At the r2SCAN with HSE06 band edges level, Cl_O in ordered W0.5Mo0.5O3 (space group Amm2, #38) (at (0.5, 0.24, 0.34) on a 4e lattice site) (remark: further charges may be stable) shows a no. of unpaired electrons for defect charge +1 of 0.00 and a no. of unpaired electrons for defect charge 0 of 1.